monoclinic P21/c phase of HfO2 with 12.5% substitutional W on the cation sublattice, compensated by vacancies on 6.25% of the same sublattice, σ = 0, single SQS configuration, Hf26W4O64 | r2SCAN+rVV10 | average AIM (Bader) charge of W 3.09 e | average AIM (Bader) charge of Hf 2.72 e | average AIM (Bader) charge of O -1.30 e